Simulation summary

Within DFT-r2SCAN, CuAlSnS4 (P4122) is found to have a formation energy per atom of -0.78 eV per atom.
A neutral S vacancy in Ca2GeS4 (Pnma) was studied in DFT-r2SCAN, where its ΔM$_{tot}$ per vacancy equals 0.00 Bohr magnetons.
Within DFT-r2SCAN, Fe$_{2}$Ga$_{3}$Mn$_{4}$ (P-3m1, No. 164) is found to have a lowest formation energy of an A$_{B}$ + B$_{A}$ antisite defect pair of -0.29 eV.
Within DFT-r2SCAN, the (101) surface of CaAu2Si (Pnma) is found to have a work function of 2.99 eV.
Within DFT-HSE06, PtSi$_{2}$ (Pnnm, No. 58) is found to have a calculated bandgap of 0.00 eV.
Within r2SCAN+rVV10, CS$_{2}$ (Cmce, No. 64) is found to have a net spin moment of 0.00 Bohr magnetons per atom.
Within DFT-r2SCAN, the (012) facet of CoGaGe (P2$_{1}$/m, No. 11) (spin polarisation off) is found to have a γ$_{surf}$ of 1.04 J/m².
The (10-12) facet of Al$_{3}$CHf$_{5}$ (P6$_{3}$/mcm, No. 193) was studied in DFT-r2SCAN, where its γ$_{surf}$ equals 2.09 J/m².
C$_{2}$MgO$_{6}$Sr (R-3, No. 148) was studied in DD-r2SCANH with spin-orbit coupling, where its minimum direct energy gap less the fundamental gap with the dielectric-dependent hybrid DD-r²SCANH equals 0.20 eV.
Ga$_{2}$N$_{4}$Sr$_{3}$ (Pnna, No. 52) was studied in HSE06 with spin-orbit coupling, where its E$_{g}$,dir − E$_{g}$ (HSE06+SOC) equals 0.00 eV and its HSE06 energy gap without minus with spin-orbit interaction equals 0.00 eV.
BaCuSiTe$_{3}$ (Pc, No. 7) was studied in DFT-r2SCAN, where its net spin moment equals 0.00 Bohr magnetons per atom.
Within r2SCAN+rVV10, the (100) facet of GeLa$_{5}$Sn$_{2}$ (Pbam, No. 55) is found to have a work function of 2.76 eV.